DFT results

Formula & Case & Theory & Remark & Result \\
\hline
reaction SiI* → I* + Si* on Si-terminated ZrSi2(021) (axes c < a < b) & - & rev-vdW-DF2 & this method missed its lab check & energy barrier for the surface reaction from the adsorbed initial state 0.35 eV \\
reaction RuO(PhEt)* → Ru(PhEt)* + O* on Ru(0001) & PhEt: ethylbenzene & rev-vdW-DF2 & this method missed its lab check & energy barrier for the surface reaction from the adsorbed initial state 0.15 eV \\
MoSi2(10-11) surface reaction SiClF2* → SiF2* + Cl* (hexagonal crystal structure, Si-terminated slab) & - & RPBE//rev-vdW-DF2 & the saddle has no imaginary mode on a rigid slab & energy barrier for the surface reaction from the adsorbed initial state 0.17 eV \\
reaction Ta(N(CH3)2)3(NH3)* → Ta(N(CH3)2)3(NH2)* + H* on N-terminated ε-TaN(10-11) & - & RPBE//rev-vdW-DF2 & - & energy barrier for the surface reaction from the adsorbed initial state 0.49 eV \\
elementary step BH2N(C(CH3)(NCH3))(CH3)* → BHN(C(CH3)(NCH3))(CH3)* + H* on the (0001) surface of cobalt & - & RPBE//rev-vdW-DF2 & - & energy barrier for the surface reaction from the adsorbed initial state 0.63 eV; transition-state level on the energy profile, with the gas-phase reactant as zero 0.09 eV \\
TaF4(ads) → TaF3(ads) + F(ads) on Al-terminated Al3Ta(110) & - & rev-vdW-DF2 & this method missed its lab check & energy barrier for the surface reaction from the adsorbed initial state 0.52 eV \\
surface dissociation step CH3CH2CH2* + * → CH3CHCH2* + H* on Al/Ni-terminated NiAl(110) & - & optB88-vdW//rev-vdW-DF2 & the same calculation in rev-vdW-DF2 missed its lab check & energy barrier for the surface reaction from the adsorbed initial state 0.73 eV \\
CH3CH2C(C)(O)CHCHC* dissociation into CH3CH2C(O)CHCHC* and C* on Rh(211) & - & rev-vdW-DF2 & this method missed its lab check & energy barrier for the surface reaction from the adsorbed initial state 0.83 eV \\
scission of SiHCH2CHCH2* into SiCH2CHCH2* and H* on the (011) face of IrSi terminated by Si (axes b < a < c) & - & rev-vdW-DF2 & this method missed its lab check & energy barrier for the surface reaction from the adsorbed initial state 0.44 eV \\
the reaction AlH(N(CH3)2)* → Al(N(CH3)2)* + H* on Al-terminated Al3Ti(110) & - & RPBE//rev-vdW-DF2 & - & energy barrier for the surface reaction from the adsorbed initial state 0.81 eV \\
surface dissociation step CH3CHCH2* + * → CH3CCH2* + H* on N/Ti-terminated TiN(100) & - & optB88-vdW//rev-vdW-DF2 & the same calculation in rev-vdW-DF2 missed its lab check & energy barrier for the surface reaction from the adsorbed initial state 1.53 eV; transition-state level on the energy profile, with the gas-phase reactant as zero 0.90 eV \\
reaction MoH* → Mo* + H* on Mo/N-terminated β-Mo2N(001) & - & rev-vdW-DF2 & this method missed its lab check & energy barrier for the surface reaction from the adsorbed initial state 0.37 eV \\